Relaxed structures from a DFT study of Nb on Ag's site at the 1/2⟨110⟩ edge dislocation in Ag (Fm-3m)

They can include metastable forms and reference structures, such as a clean host or a free molecule. Learned potentials proposed many of the starting structures, and made any amorphous part.

The defect in the dipole's cell (Ag743Nb), relaxed in PBEsol with the first 500 atoms held:
744
Lattice="44.7243 0 0 0.0742 28.0606 2.4825 0 0 9.93" pbc="T T T"
Ag 2.851 1.278 0.74
Ag 5.831 1.37 0.713
Ag 8.823 1.406 0.7
Ag 11.834 1.407 0.698
Ag 14.84 1.382 0.706
Ag 21.371 8.113 0.733
Ag 38.652 0.923 0.821
Ag 41.619 1.02 0.801
Ag 44.594 1.149 0.772
Ag 2.205 8.219 0.763
Ag 18.615 8.267 0.823
Ag 4.942 8.344 0.886
Ag 15.89 8.344 0.969
Ag 7.666 8.354 1.034
Ag 10.408 8.318 1.119
Ag 13.159 8.323 1.093
Ag 7.291 3.689 1.427
Ag 10.323 3.689 1.405
Ag 13.361 3.683 1.412
Ag 16.388 3.652 1.448
Ag 1.283 3.509 1.516
Ag 19.396 3.549 1.497
Ag 4.277 3.631 1.471
Ag 28.517 10.221 1.529
Ag 31.339 10.193 1.513
Ag 34.165 10.188 1.512
Ag 36.99 10.206 1.524
Ag 39.812 10.262 1.542
Ag 34.188 3.17 1.587
Ag 37.128 3.201 1.586
Ag 40.073 3.27 1.574
Ag 43.03 3.377 1.551
Ag 25.702 10.288 1.553
Ag 22.903 10.407 1.585
Ag 42.62 10.367 1.566
Ag 0.684 10.513 1.605
Ag 20.121 10.562 1.635
Ag 39.712 17.345 1.584
Ag 3.462 10.659 1.667
Ag 6.243 10.733 1.748
Ag 17.342 10.686 1.708
Ag 42.49 17.479 1.653
Ag 0.55 17.631 1.697
Ag 3.353 17.748 1.724
Ag 6.171 17.817 1.743
Ag 14.646 17.824 1.748
Ag 9.02 10.729 1.817
Ag 11.79 10.718 1.832
Ag 14.562 10.723 1.789
Ag 8.997 17.844 1.758
Ag 11.822 17.844 1.761
Ag 8.808 5.973 2.09
Ag 11.844 5.965 2.076
Ag 14.892 5.957 2.115
Ag 17.975 5.896 2.209
Ag 5.738 5.956 2.161
Ag 41.464 5.625 2.344
Ag 23.972 5.651 2.331
Ag 44.409 5.737 2.311
Ag 21.005 5.773 2.288
Ag 2.676 5.865 2.253
Ag 38.246 19.675 2.345
Ag 29.819 5.511 2.363
Ag 32.726 5.492 2.366
Ag 35.631 5.503 2.367
Ag 38.542 5.545 2.361
Ag 26.904 5.562 2.354
Ag 35.565 12.558 2.35
Ag 38.371 12.588 2.378
Ag 41.173 12.672 2.41
Ag 43.964 12.809 2.443
Ag 7.437 27.154 2.445
Ag 10.408 27.176 2.444
Ag 13.383 27.163 2.445
Ag 2.026 12.96 2.481
Ag 18.78 12.996 2.5
Ag 4.818 13.067 2.527
Ag 40.976 19.775 2.482
Ag 40.269 26.726 2.541
Ag 43.249 26.849 2.509
Ag 1.503 26.981 2.479
Ag 4.472 27.089 2.455
Ag 7.614 13.105 2.576
Ag 10.404 13.104 2.605
Ag 13.193 13.098 2.594
Ag 15.985 13.076 2.55
Ag 43.745 19.926 2.555
Ag 1.839 20.052 2.575
Ag 4.688 20.14 2.578
Ag 7.549 20.188 2.581
Ag 10.413 20.203 2.584
Ag 13.275 20.193 2.583
Ag 37.287 26.649 2.564
Ag 1.36 1.215 3.238
Ag 4.34 1.331 3.207
Ag 7.325 1.394 3.187
Ag 10.328 1.41 3.181
Ag 13.339 1.399 3.183
Ag 16.335 1.353 3.197
Ag 31.307 7.837 3.17
Ag 34.17 7.833 3.171
Ag 25.595 7.933 3.179
Ag 28.447 7.867 3.174
Ag 37.033 7.854 3.174
Ag 39.893 7.911 3.177
Ag 22.768 8.042 3.195
Ag 42.737 8.008 3.181
Ag 0.821 8.142 3.21
Ag 36.953 14.933 3.188
Ag 39.749 14.986 3.238
Ag 37.169 0.891 3.308
Ag 40.134 0.966 3.295
Ag 43.105 1.082 3.269
Ag 19.987 8.192 3.252
Ag 3.578 8.291 3.299
Ag 42.539 15.107 3.282
Ag 0.601 15.26 3.319
Ag 17.251 8.322 3.375
Ag 6.304 8.363 3.445
Ag 3.395 15.386 3.351
Ag 6.198 15.457 3.383
Ag 9.004 15.478 3.409
Ag 11.808 15.476 3.415
Ag 14.612 15.46 3.395
Ag 0.195 22.325 3.434
Ag 3.134 22.431 3.405
Ag 6.052 22.502 3.391
Ag 8.961 22.537 3.387
Ag 11.866 22.54 3.388
Ag 14.774 22.515 3.392
Ag 14.527 8.338 3.522
Ag 41.941 22.197 3.485
Ag 9.034 8.334 3.572
Ag 11.785 8.315 3.603
Ag 38.895 22.092 3.571
Ag 5.781 3.67 3.93
Ag 8.806 3.692 3.894
Ag 11.843 3.686 3.887
Ag 14.876 3.675 3.91
Ag 41.549 3.32 4.047
Ag 44.516 3.442 4.017
Ag 2.778 3.575 3.977
Ag 17.894 3.609 3.955
Ag 27.108 10.249 4.022
Ag 29.928 10.204 4.002
Ag 32.752 10.188 3.993
Ag 35.578 10.193 3.999
Ag 38.402 10.228 4.015
Ag 24.3 10.341 4.05
Ag 41.218 10.309 4.035
Ag 38.321 17.31 4.025
Ag 35.658 3.181 4.069
Ag 38.599 3.23 4.064
Ag 44.016 10.436 4.065
Ag 21.511 10.482 4.09
Ag 2.073 10.59 4.115
Ag 41.101 17.405 4.104
Ag 18.733 10.634 4.151
Ag 4.852 10.708 4.189
Ag 15.952 10.715 4.233
Ag 43.88 17.557 4.16
Ag 1.949 17.695 4.195
Ag 4.76 17.789 4.216
Ag 7.584 17.835 4.234
Ag 10.41 17.846 4.244
Ag 13.234 17.837 4.239
Ag 43.327 24.556 4.23
Ag 1.575 24.684 4.197
Ag 4.529 24.784 4.176
Ag 7.472 24.844 4.168
Ag 10.412 24.866 4.168
Ag 13.353 24.854 4.169
Ag 7.633 10.738 4.27
Ag 10.406 10.721 4.314
Ag 13.175 10.72 4.3
Ag 40.337 24.427 4.273
Ag 16.433 5.937 4.64
Ag 7.278 5.972 4.6
Ag 10.327 5.968 4.559
Ag 13.363 5.963 4.571
Ag 19.499 5.839 4.736
Ag 4.199 5.92 4.693
Ag 28.363 5.532 4.842
Ag 31.273 5.498 4.847
Ag 34.178 5.494 4.849
Ag 37.086 5.52 4.848
Ag 25.441 5.602 4.827
Ag 40.001 5.581 4.837
Ag 22.495 5.708 4.795
Ag 42.932 5.678 4.812
Ag 1.173 5.801 4.769
Ag 34.163 12.555 4.823
Ag 36.968 12.568 4.845
Ag 39.773 12.623 4.877
Ag 42.57 12.736 4.909
Ag 0.633 12.886 4.944
Ag 39.609 19.711 4.902
Ag 2.988 27.04 4.948
Ag 5.954 27.127 4.931
Ag 14.869 27.143 4.93
Ag 8.922 27.17 4.926
Ag 11.896 27.174 4.927
Ag 3.421 13.022 4.986
Ag 17.383 13.045 5.007
Ag 6.216 13.094 5.035
Ag 42.354 19.851 5.01
Ag 38.779 26.68 5.037
Ag 41.759 26.784 5.008
Ag 44.739 26.916 4.976
Ag 9.01 13.107 5.078
Ag 11.798 13.101 5.087
Ag 14.588 13.092 5.058
Ag 0.425 19.994 5.052
Ag 3.261 20.101 5.06
Ag 6.118 20.168 5.062
Ag 8.981 20.199 5.065
Ag 11.844 20.201 5.067
Ag 14.705 20.178 5.064
Ag 44.594 1.149 5.736
Ag 2.851 1.278 5.705
Ag 5.831 1.37 5.678
Ag 8.823 1.406 5.665
Ag 11.834 1.407 5.663
Ag 14.84 1.382 5.671
Ag 29.877 7.848 5.654
Ag 32.739 7.832 5.652
Ag 35.602 7.84 5.655
Ag 27.019 7.895 5.659
Ag 38.464 7.878 5.658
Ag 24.177 7.982 5.667
Ag 41.318 7.954 5.66
Ag 21.371 8.113 5.698
Ag 44.147 8.07 5.673
Ag 2.206 8.219 5.728
Ag 38.352 14.95 5.695
Ag 41.145 15.039 5.744
Ag 38.651 0.923 5.786
Ag 41.619 1.02 5.766
Ag 18.615 8.267 5.788
Ag 43.932 15.184 5.784
Ag 1.997 15.329 5.818
Ag 4.796 15.429 5.849
Ag 4.942 8.344 5.851
Ag 15.89 8.344 5.934
Ag 16.013 15.44 5.86
Ag 7.601 15.472 5.88
Ag 10.407 15.479 5.898
Ag 13.21 15.471 5.89
Ag 43.437 22.262 5.939
Ag 1.668 22.382 5.9
Ag 4.594 22.471 5.879
Ag 7.507 22.523 5.871
Ag 10.414 22.542 5.87
Ag 13.32 22.531 5.872
Ag 7.666 8.354 5.999
Ag 40.428 22.137 6.005
Ag 10.408 8.318 6.084
Ag 13.159 8.323 6.058
Ag 4.277 3.631 6.436
Ag 7.291 3.689 6.392
Ag 10.324 3.689 6.37
Ag 13.361 3.683 6.378
Ag 16.388 3.652 6.413
Ag 40.073 3.27 6.54
Ag 43.03 3.377 6.516
Ag 1.283 3.509 6.481
Ag 19.396 3.549 6.462
Ag 28.517 10.221 6.494
Ag 31.34 10.193 6.478
Ag 34.165 10.188 6.477
Ag 36.99 10.206 6.489
Ag 25.702 10.289 6.518
Ag 39.812 10.262 6.507
Ag 42.62 10.367 6.531
Ag 39.712 17.345 6.549
Ag 34.188 3.17 6.552
Ag 37.128 3.201 6.55
Ag 22.903 10.407 6.55
Ag 0.684 10.512 6.57
Ag 20.121 10.562 6.6
Ag 3.462 10.659 6.632
Ag 42.49 17.479 6.618
Ag 8.942 24.859 6.65
Ag 6.243 10.733 6.713
Ag 17.343 10.687 6.673
Ag 0.55 17.631 6.662
Ag 3.353 17.748 6.689
Ag 6.171 17.817 6.708
Ag 8.997 17.844 6.723
Ag 11.822 17.844 6.725
Ag 14.646 17.824 6.713
Ag 41.834 24.489 6.733
Ag 0.092 24.622 6.695
Ag 3.054 24.738 6.667
Ag 6.001 24.819 6.653
Ag 14.825 24.834 6.654
Ag 11.883 24.864 6.651
Ag 9.02 10.73 6.781
Ag 11.79 10.718 6.797
Ag 14.563 10.723 6.754
Ag 38.835 24.379 6.779
Ag 11.843 5.965 7.041
Ag 5.738 5.956 7.126
Ag 8.807 5.973 7.055
Ag 14.893 5.957 7.08
Ag 2.676 5.865 7.218
Ag 17.974 5.896 7.174
Ag 29.819 5.511 7.328
Ag 32.726 5.492 7.331
Ag 35.631 5.503 7.332
Ag 38.542 5.546 7.326
Ag 26.904 5.562 7.319
Ag 41.464 5.625 7.309
Ag 23.972 5.651 7.296
Ag 44.409 5.737 7.276
Ag 21.005 5.773 7.252
Ag 35.565 12.558 7.314
Ag 38.371 12.589 7.343
Ag 38.246 19.675 7.31
Ag 41.173 12.673 7.375
Ag 43.964 12.809 7.408
Ag 2.026 12.96 7.446
Ag 40.976 19.775 7.447
Ag 1.503 26.981 7.444
Ag 4.472 27.089 7.42
Ag 7.437 27.154 7.41
Ag 10.408 27.176 7.409
Ag 13.383 27.163 7.411
Ag 18.78 12.996 7.465
Ag 4.818 13.067 7.492
Ag 7.614 13.105 7.541
Ag 15.985 13.076 7.515
Ag 43.745 19.926 7.52
Ag 1.839 20.052 7.54
Ag 4.688 20.14 7.543
Ag 7.549 20.188 7.546
Ag 10.413 20.203 7.549
Ag 13.275 20.193 7.548
Ag 37.287 26.649 7.529
Ag 40.269 26.726 7.506
Ag 43.249 26.849 7.474
Ag 10.404 13.104 7.57
Ag 13.192 13.098 7.559
Ag 10.327 1.41 8.146
Ag 13.339 1.398 8.148
Ag 31.307 7.837 8.135
Ag 34.17 7.833 8.136
Ag 25.595 7.933 8.144
Ag 28.447 7.867 8.139
Ag 37.033 7.854 8.139
Ag 39.893 7.911 8.141
Ag 42.737 8.008 8.146
Ag 43.105 1.082 8.234
Ag 1.36 1.215 8.203
Ag 4.34 1.331 8.172
Ag 7.325 1.394 8.152
Ag 16.335 1.353 8.162
Ag 22.768 8.043 8.16
Ag 0.821 8.142 8.175
Ag 19.987 8.192 8.217
Ag 36.954 14.932 8.153
Ag 39.749 14.986 8.203
Ag 42.539 15.107 8.247
Ag 37.169 0.891 8.273
Ag 40.134 0.966 8.26
Ag 3.578 8.291 8.264
Ag 17.251 8.322 8.34
Ag 0.601 15.26 8.284
Ag 3.395 15.386 8.316
Ag 6.198 15.457 8.348
Ag 6.304 8.363 8.41
Ag 9.004 15.478 8.374
Ag 11.808 15.476 8.38
Ag 14.612 15.46 8.36
Ag 41.941 22.198 8.45
Ag 0.196 22.325 8.399
Ag 3.134 22.43 8.37
Ag 6.052 22.502 8.356
Ag 8.961 22.537 8.352
Ag 11.866 22.54 8.353
Ag 14.774 22.515 8.357
Ag 9.034 8.333 8.537
Ag 14.527 8.338 8.487
Ag 38.895 22.092 8.536
Ag 11.785 8.315 8.568
Ag 2.778 3.575 8.942
Ag 17.894 3.609 8.92
Ag 5.782 3.67 8.895
Ag 8.805 3.692 8.86
Ag 11.843 3.686 8.852
Ag 14.877 3.675 8.874
Ag 35.658 3.181 9.034
Ag 38.599 3.23 9.029
Ag 41.55 3.319 9.012
Ag 44.516 3.442 8.982
Ag 27.108 10.249 8.987
Ag 29.928 10.204 8.967
Ag 32.752 10.188 8.958
Ag 35.578 10.193 8.964
Ag 38.402 10.228 8.98
Ag 24.3 10.341 9.015
Ag 41.218 10.309 9
Ag 44.016 10.436 9.03
Ag 38.321 17.309 8.989
Ag 21.51 10.483 9.055
Ag 2.073 10.59 9.08
Ag 18.732 10.634 9.116
Ag 41.101 17.405 9.068
Ag 43.88 17.557 9.124
Ag 4.529 24.783 9.141
Ag 7.472 24.844 9.133
Ag 10.413 24.866 9.133
Ag 13.353 24.854 9.134
Ag 4.852 10.708 9.154
Ag 7.633 10.737 9.235
Ag 15.952 10.715 9.198
Ag 1.949 17.695 9.159
Ag 4.761 17.789 9.18
Ag 7.584 17.835 9.198
Ag 10.41 17.847 9.208
Ag 13.234 17.837 9.203
Ag 40.337 24.427 9.238
Ag 43.327 24.556 9.195
Ag 1.575 24.684 9.162
Ag 10.405 10.721 9.279
Ag 13.175 10.721 9.265
Ag 10.328 5.968 9.524
Ag 13.363 5.963 9.535
Ag 16.434 5.937 9.606
Ag 7.278 5.973 9.566
Ag 1.173 5.801 9.734
Ag 19.5 5.839 9.701
Ag 4.199 5.92 9.658
Ag 28.363 5.532 9.807
Ag 31.273 5.498 9.812
Ag 34.178 5.494 9.814
Ag 37.086 5.52 9.813
Ag 25.441 5.602 9.792
Ag 40.001 5.581 9.802
Ag 22.495 5.708 9.76
Ag 42.932 5.678 9.777
Ag 34.163 12.555 9.788
Ag 36.968 12.568 9.81
Ag 39.773 12.623 9.842
Ag 42.57 12.736 9.874
Ag 0.633 12.886 9.909
Ag 39.609 19.711 9.866
Ag 44.739 26.916 9.94
Ag 2.988 27.04 9.912
Ag 5.954 27.127 9.895
Ag 14.869 27.143 9.894
Ag 8.921 27.17 9.89
Ag 11.896 27.174 9.892
Ag 3.421 13.022 9.951
Ag 17.383 13.045 9.972
Ag 6.216 13.094 10
Ag 9.01 13.106 10.043
Ag 14.588 13.092 10.023
Ag 42.354 19.851 9.974
Ag 0.425 19.994 10.016
Ag 3.261 20.101 10.024
Ag 6.118 20.168 10.026
Ag 8.981 20.199 10.029
Ag 11.844 20.201 10.031
Ag 14.705 20.178 10.028
Ag 38.779 26.68 10.001
Ag 41.759 26.784 9.972
Ag 11.798 13.101 10.052
Ag 29.877 7.848 10.619
Ag 32.739 7.832 10.617
Ag 35.602 7.84 10.62
Ag 27.019 7.895 10.624
Ag 38.464 7.878 10.623
Ag 24.177 7.982 10.632
Ag 41.318 7.954 10.625
Ag 44.147 8.07 10.638
Ag 38.352 14.95 10.66
Ag 41.145 15.039 10.708
Ag 43.932 15.184 10.748
Ag 1.997 15.329 10.782
Ag 4.796 15.429 10.813
Ag 16.014 15.439 10.824
Ag 7.601 15.472 10.844
Ag 4.595 22.471 10.843
Ag 7.507 22.523 10.835
Ag 10.414 22.542 10.834
Ag 13.32 22.531 10.836
Ag 10.406 15.479 10.862
Ag 13.21 15.471 10.854
Ag 43.437 22.262 10.903
Ag 1.668 22.382 10.864
Ag 40.428 22.137 10.969
Ag 3.054 24.739 11.631
Ag 6.002 24.819 11.617
Ag 14.825 24.834 11.618
Ag 8.943 24.859 11.614
Ag 11.883 24.864 11.615
Ag 38.835 24.379 11.743
Ag 41.834 24.489 11.697
Ag 0.092 24.622 11.659
Ag 17.827 1.31 0.728
Ag 26.768 0.947 0.816
Ag 29.736 0.877 0.827
Ag 32.711 0.856 0.825
Ag 35.686 0.87 0.827
Ag 23.796 1.052 0.794
Ag 20.811 1.188 0.76
Ag 22.385 3.413 1.538
Ag 28.305 3.214 1.582
Ag 31.247 3.174 1.584
Ag 25.353 3.295 1.567
Ag 25.835 17.368 1.591
Ag 23.062 17.525 1.66
Ag 20.272 17.666 1.7
Ag 17.467 17.77 1.727
Ag 32.777 19.719 2.149
Ag 30.038 19.698 2.204
Ag 35.522 19.692 2.201
Ag 32.763 12.554 2.337
Ag 27.325 19.677 2.34
Ag 27.154 12.611 2.387
Ag 29.957 12.568 2.354
Ag 24.357 12.708 2.422
Ag 21.568 12.854 2.459
Ag 24.604 19.834 2.5
Ag 25.29 26.754 2.536
Ag 22.305 26.886 2.504
Ag 19.324 27.016 2.47
Ag 16.353 27.112 2.452
Ag 21.816 19.963 2.558
Ag 18.987 20.08 2.576
Ag 16.135 20.155 2.581
Ag 31.271 26.626 2.571
Ag 34.287 26.623 2.569
Ag 28.273 26.664 2.56
Ag 19.319 1.253 3.227
Ag 28.583 14.948 3.194
Ag 31.375 14.932 3.152
Ag 34.162 14.929 3.152
Ag 25.788 15.012 3.246
Ag 28.252 0.905 3.306
Ag 31.229 0.87 3.31
Ag 34.199 0.858 3.31
Ag 25.283 0.993 3.29
Ag 22.298 1.128 3.262
Ag 22.999 15.15 3.287
Ag 20.212 15.298 3.326
Ag 17.415 15.406 3.36
Ag 20.625 22.358 3.434
Ag 17.69 22.454 3.404
Ag 23.628 22.243 3.489
Nb 26.624 22.088 3.552
Ag 29.678 22.074 3.633
Ag 32.771 22.067 3.673
Ag 35.816 22.06 3.651
Ag 32.771 17.316 3.918
Ag 35.543 17.301 3.947
Ag 23.873 3.35 4.036
Ag 20.889 3.485 4.004
Ag 27.223 17.33 4.033
Ag 30.002 17.31 3.952
Ag 29.775 3.189 4.066
Ag 32.721 3.17 4.07
Ag 26.83 3.253 4.056
Ag 24.445 17.439 4.111
Ag 21.667 17.597 4.162
Ag 18.87 17.723 4.198
Ag 16.057 17.801 4.22
Ag 22.221 24.595 4.228
Ag 19.252 24.716 4.193
Ag 16.297 24.805 4.174
Ag 31.249 24.344 4.341
Ag 34.294 24.341 4.342
Ag 28.206 24.363 4.313
Ag 37.328 24.351 4.316
Ag 25.22 24.46 4.275
Ag 31.396 19.712 4.647
Ag 34.151 19.711 4.642
Ag 36.886 19.674 4.75
Ag 31.361 12.56 4.824
Ag 28.655 19.701 4.752
Ag 28.555 12.584 4.852
Ag 25.754 12.65 4.887
Ag 22.961 12.778 4.921
Ag 25.943 19.729 4.93
Ag 17.84 27.068 4.942
Ag 20.174 12.929 4.961
Ag 23.196 19.887 5.018
Ag 26.781 26.708 5.033
Ag 23.79 26.827 5.006
Ag 20.812 26.955 4.969
Ag 20.402 20.027 5.05
Ag 17.564 20.122 5.061
Ag 29.774 26.645 5.052
Ag 32.779 26.623 5.052
Ag 35.788 26.629 5.05
Ag 32.767 14.933 5.629
Ag 35.558 14.927 5.648
Ag 20.812 1.186 5.728
Ag 17.827 1.31 5.693
Ag 29.979 14.935 5.652
Ag 27.185 14.971 5.703
Ag 29.739 0.883 5.792
Ag 32.711 0.856 5.792
Ag 35.684 0.869 5.792
Ag 26.767 0.951 5.778
Ag 23.792 1.057 5.76
Ag 24.392 15.071 5.751
Ag 21.606 15.224 5.79
Ag 18.815 15.36 5.826
Ag 22.102 22.299 5.93
Ag 19.154 22.411 5.901
Ag 16.232 22.488 5.879
Ag 25.116 22.168 5.998
Ag 28.155 22.091 6.082
Ag 31.252 22.067 6.138
Ag 37.355 22.067 6.1
Ag 34.292 22.064 6.153
Ag 31.387 17.316 6.409
Ag 34.157 17.309 6.406
Ag 28.304 3.215 6.547
Ag 25.353 3.295 6.533
Ag 22.384 3.416 6.504
Ag 28.614 17.31 6.47
Ag 36.931 17.296 6.465
Ag 31.249 3.177 6.55
Ag 25.831 17.361 6.564
Ag 23.058 17.517 6.621
Ag 20.272 17.667 6.664
Ag 17.465 17.768 6.692
Ag 23.712 24.523 6.729
Ag 20.732 24.659 6.693
Ag 17.771 24.766 6.664
Ag 32.771 24.343 6.828
Ag 35.813 24.342 6.815
Ag 26.711 24.41 6.777
Ag 29.735 24.351 6.814
Ag 32.776 19.719 7.11
Ag 30.031 19.698 7.171
Ag 35.521 19.691 7.167
Ag 29.958 12.567 7.319
Ag 32.761 12.557 7.303
Ag 27.308 19.695 7.323
Ag 27.154 12.609 7.351
Ag 24.356 12.706 7.387
Ag 21.568 12.854 7.424
Ag 19.324 27.016 7.438
Ag 16.354 27.112 7.416
Ag 24.576 19.812 7.46
Ag 21.804 19.963 7.522
Ag 18.984 20.08 7.542
Ag 16.134 20.154 7.545
Ag 31.273 26.629 7.534
Ag 34.284 26.622 7.536
Ag 28.273 26.666 7.528
Ag 25.286 26.758 7.503
Ag 22.304 26.886 7.467
Ag 31.374 14.936 8.118
Ag 34.163 14.928 8.116
Ag 22.303 1.121 8.227
Ag 19.32 1.253 8.191
Ag 28.582 14.945 8.159
Ag 25.788 15.005 8.214
Ag 28.251 0.905 8.269
Ag 31.225 0.865 8.274
Ag 34.198 0.858 8.274
Ag 25.283 0.992 8.253
Ag 23 15.148 8.254
Ag 20.213 15.299 8.29
Ag 17.415 15.407 8.325
Ag 23.592 22.232 8.449
Ag 20.63 22.359 8.398
Ag 17.692 22.455 8.371
Ag 26.64 22.116 8.525
Ag 29.733 22.069 8.607
Ag 32.77 22.068 8.639
Ag 35.817 22.061 8.616
Ag 30.004 17.309 8.915
Ag 32.775 17.314 8.881
Ag 35.544 17.3 8.912
Ag 26.83 3.25 9.023
Ag 29.775 3.188 9.032
Ag 32.719 3.168 9.034
Ag 23.873 3.348 9.002
Ag 20.891 3.482 8.967
Ag 27.225 17.33 8.996
Ag 24.445 17.441 9.076
Ag 21.667 17.596 9.129
Ag 16.297 24.805 9.14
Ag 18.871 17.724 9.161
Ag 16.058 17.801 9.186
Ag 25.214 24.458 9.234
Ag 22.225 24.591 9.193
Ag 19.249 24.717 9.159
Ag 31.251 24.345 9.307
Ag 34.295 24.342 9.308
Ag 28.221 24.365 9.279
Ag 37.327 24.351 9.282
Ag 31.404 19.714 9.61
Ag 34.152 19.711 9.607
Ag 28.672 19.684 9.718
Ag 36.887 19.674 9.715
Ag 28.555 12.581 9.817
Ag 31.362 12.557 9.788
Ag 25.753 12.647 9.854
Ag 22.961 12.777 9.887
Ag 20.174 12.93 9.925
Ag 25.947 19.734 9.875
Ag 20.814 26.952 9.934
Ag 17.837 27.069 9.908
Ag 23.201 19.888 9.983
Ag 20.402 20.027 10.019
Ag 17.562 20.122 10.027
Ag 29.769 26.641 10.015
Ag 32.777 26.621 10.019
Ag 35.79 26.63 10.015
Ag 26.78 26.706 9.992
Ag 23.796 26.82 9.968
Ag 29.984 14.927 10.614
Ag 32.77 14.932 10.595
Ag 35.558 14.927 10.613
Ag 27.184 14.968 10.666
Ag 24.391 15.074 10.715
Ag 21.605 15.225 10.755
Ag 18.815 15.361 10.79
Ag 16.232 22.489 10.844
Ag 22.109 22.297 10.912
Ag 19.158 22.411 10.862
Ag 25.132 22.172 10.964
Ag 28.165 22.078 11.05
Ag 31.255 22.067 11.122
Ag 34.293 22.064 11.116
Ag 37.354 22.067 11.065
Ag 28.621 17.292 11.429
Ag 31.389 17.314 11.374
Ag 34.159 17.309 11.373
Ag 36.932 17.296 11.429
Ag 17.774 24.765 11.631
Ag 23.715 24.525 11.693
Ag 20.738 24.656 11.656
Ag 29.735 24.348 11.774
Ag 32.771 24.344 11.794
Ag 35.812 24.342 11.781
Ag 26.718 24.398 11.752
